| crystal | case | functional | remark | Ge-H distance at the transition state (a bond that the reaction forms) [Å] | scissile Si–H bond length in the transition structure [Å] | scissile Ge–Si bond length in the transition structure [Å] | lower limit on the imaginary-mode frequency νi at the saddle point [cm-1] |
|---|---|---|---|---|---|---|---|
| Si0.5Ge0.5(100)-(2×1), with one H on each dimer atom | etch step (*Si)GeH3 + *Si-H → *Si + *Si + GeH4(g) (GeH4 leaving, with a neighbour's H; once the site has reacted with 2 H2), at the Ge that starts bonded to H at 1.53, H at 1.53, H at 1.54 and Si at 2.39 Å, whose 2.39 Å bond breaks, 1.22 nm² cell | r2SCAN+rVV10 | one random arrangement of the alloy | 1.62 | 2.02 | 3.26 | 270 |